Calculated properties

m-HfO2(-111) with surface hydroxyls present as bridging OH (2.3 nm⁻²) and terminal OH (2.3 nm⁻²), reaction Ru(tmm)(CO)3 → RuC7H6O3* (in which the surface's O-H bond parts; Ru(tmm)(CO)3 = tricarbonyl(trimethylenemethane)ruthenium), 1.31 nm² cell / ωB97M-V//r²SCAN+rVV10 (remark: r2SCAN+rVV10 missed its lab check on barriers) / reaction barrier from the adsorbed state: 0.85 eV / apparent activation energy relative to the separated reactants: -0.09 eV